Task: estimate the DFT-PBEsol result for a 2D form of tungsten(IV) oxide (WO2).
Answer: conduction band minimum below the vacuum level 4.96 eV

Q: What does optB88-vdW give for a 2D form of Sc2SeTe2 (remark: doubtful)?
A: The conduction band minimum below the vacuum level is 4.40 eV.

Q: What does DFT-PBEsol give for a 2D form of SSeZr?
A: The conduction band minimum below the vacuum level is 5.26 eV.

Task: estimate the DFT-PBEsol result for a 2D form of MoSe4W (in-plane ε_xx = ε_yy = +2%).
Answer: conduction band minimum below the vacuum level 4.02 eV

Q: What does DFT-HSE06 give for a 2D form of aluminium nitride (AlN)?
A: The conduction band minimum below the vacuum level is 2.06 eV.

Q: What does DFT-PBE give for a 2D form of HfSSe?
A: The conduction band minimum below the vacuum level is 4.96 eV.

Task: estimate the DFT-PBE result for a sheet of PtSe2.
Answer: conduction band minimum below the vacuum level 4.30 eV

Q: What does DFT (LDA) give for a sheet of SnS2 (+3% biaxial strain in its plane)?
A: The conduction band minimum below the vacuum level is 5.55 eV.

Q: What does revTPSS give for a 2D form of aurous bromide (AuBr)?
A: The conduction band minimum below the vacuum level is 5.52 eV.

Q: What does DFT-PBEsol give for a 2D form of molybdenum(IV) selenide (MoSe2)?
A: The conduction band minimum below the vacuum level is 3.93 eV.

Q: What does DFT-PBEsol give for a 2D form of Br6GeMg2 (lattice fixed to that of Mg2SnBr6)?
A: The conduction band minimum below the vacuum level is 3.56 eV.

Task: estimate the revPBE+SOC result for a 2D form of germanium(II) sulfide (GeS) (uniaxial strain of -1.5% parallel to the shortest primitive vector).
Answer: conduction band minimum below the vacuum level 3.29 eV

Task: estimate the DFT-PBEsol result for a 2D form of diantimony triselenide (Sb2Se3).
Answer: conduction band minimum below the vacuum level 4.45 eV

Q: What does DFT-PBEsol give for a 2D form of In2SSe (remark: doubtful)?
A: The conduction band minimum below the vacuum level is 4.54 eV.

Q: What does DFT-PBE give for a 2D form of GeSe2Sn (remark: doubtful)?
A: The conduction band minimum below the vacuum level is 3.31 eV.

Q: What does DFT-HSE06 give for a sheet of Ge2SbAlS5 (-0.8% biaxial strain in its plane) (remark: doubtful)?
A: The conduction band minimum below the vacuum level is 4.10 eV.

Q: What does DFT (LDA) give for a sheet of PtS2 (+4.8% biaxial strain in its plane)?
A: The conduction band minimum below the vacuum level is 5.00 eV.

Task: estimate the rev-vdW-DF2 result for a sheet of GeSc2SeTe3 (remark: doubtful).
Answer: conduction band minimum below the vacuum level 4.86 eV

Task: estimate the r2SCAN+rVV10 result for a 2D form of hafnium(IV) selenide (HfSe2).
Answer: conduction band minimum below the vacuum level 4.96 eV

Q: What does DFT-PBEsol give for a 2D form of diarsenic tritelluride (As2Te3) (uniaxial strain of +0.75% parallel to the shortest primitive vector)?
A: The conduction band minimum below the vacuum level is 4.19 eV.

Task: estimate the MS2 result for a 2D form of plumbous bromide (PbBr2).
Answer: conduction band minimum below the vacuum level 4.10 eV

Q: What does DFT-PBEsol give for a 2D form of indium(II) telluride (InTe)?
A: The conduction band minimum below the vacuum level is 4.15 eV.

Task: estimate the DFT (LDA) result for a 2D form of zirconium disulphide (ZrS2) (uniaxial strain of -1.5% parallel to the shortest primitive vector).
Answer: conduction band minimum below the vacuum level 5.64 eV

Q: What does r2SCAN+rVV10 give for a 2D form of GeSSe?
A: The conduction band minimum below the vacuum level is 5.66 eV.